| Compound | System | Theory | Remark | Energy change on desorption of the etch product [eV] |
|---|---|---|---|---|
| five-coordinate site of α-AlF3(01-12) | reaction Al(Me2amd)3* → Al vacancy + Al(Me2amd)3(g) (Me2amd = N,N'-dimethylacetamidinate) at a top Al atom (originally bonded to 5 F), 1.92 nm² cell | ωB97M-V//r2SCAN+rVV10 | not checked against measurements; a state may be metastable | 4.81 |
| β-Ga2O3(010) slab with a fluorinated surface holding 11.6 F per nm² | reaction Ga(NH3)* + 3 F* → Ga vacancy + GaF3(NH3)(g) at a top Ga atom (originally bonded to 3 F and 2 O), 1.37 nm² cell | RPBE//r2SCAN+rVV10 | not checked against measurements; the surface is metastable, as it has a lower form | 2.37 |
| six-coordinated surface site of GaF3(01-12) | reaction GaCl3* → Ga vacancy + GaCl3(g) at a top Ga atom (originally bonded to 6 F), 2.01 nm² cell | rev-vdW-DF2//r2SCAN+rVV10 | not checked against measurements; a state may be metastable | 2.11 |
| unmodified α-Al2O3(0001) surface | reaction Al(dmae)3* + 3 H* (on O) → Al vacancy holding 3 H + Al(dmae)3(g) (dmae = 2-dimethylaminoethoxide) at a top Al atom (originally bonded to 3 O), 1.37 nm² cell | RPBE//r2SCAN+rVV10 | not checked against measurements; a state may be metastable; crowded by its periodic images | 2.49 |